* Sc6IrO12 (R-3): DFT (r2SCAN) calculated density 5.06 g/cm^3, decomposition energy (negative if stable) 4 meV/atom, crystal binding energy relative to isolated atoms 6.63 eV atom⁻¹
* Al6C3N2 (C2/m): DFT (r2SCAN) calculated density 3.06 g/cm^3, crystal binding energy relative to isolated atoms 5.57 eV atom⁻¹ [observed: Al6C3N2 (R-3m): density 3.076 g/cm³ (X-ray density, X-ray diffraction)]